Q: What does HSE06-D3(BJ)//r²SCAN+rVV10 give for the reaction Li(NMe2)* → Li vacancy + Li(NMe2)(g) at a top Li atom (originally bonded to 5 F) on (100) LiF (1.18 nm² cell) (remark: not checked against measurements)?
A: The etch product desorption energy is 3.11 eV.

Q: What does ωB97M-V//r²SCAN+rVV10 give for the reaction Zn(hfac)* + F* → Zn vacancy + ZnF(hfac)(g) at a top Zn atom (originally bonded to 5 F) on (110) ZnF2 (1.65 nm² cell) (remark: not checked against measurements)?
A: The etch product desorption energy is 3.90 eV.